DFT results

Si(100)-2×1 with both atoms of every dimer capped by a single H, reaction Si-H* + SiMe3(NMe2) → Si-SiMe3* + HNMe2 (ligand exchange on a hydrogen-ended surface), A = 1.18 nm² per surface cell
functional: r²SCAN+rVV10
transition-state interatomic distance of the H–N bond made in the reaction: 1.02 Å
d(Si–Si) at the TS (bond formed): 2.80 Å
transition-state interatomic distance of the Si–H bond broken in the reaction: 2.42 Å
transition-state interatomic distance of the Si–N bond broken in the reaction: 2.07 Å
lower bound on the size of the imaginary frequency along the reaction coordinate at the TS: 72 1/cm

OH-terminated amorphous Ta2O5 (4.7 OH nm⁻²), reaction O-H* + SiMe3(NMe2) → O-SiMe3* + HNMe2 (SiMe3(NMe2) = (dimethylamino)trimethylsilane), A = 1.27 nm² per cell
functional: r²SCAN+rVV10
remark: one patch of a glass that a learned potential made; the slab has a lower form
dTS(H–N) of the bond formed in the reaction: 1.02 Å
dTS(Si–O) of the bond formed in the reaction: 1.85 Å
O–H separation at the saddle point for the bond that breaks: 2.23 Å
Si–N separation at the saddle point for the bond that breaks: 2.14 Å
lower bound for the imaginary normal-mode frequency of the first-order saddle point: 78 1/cm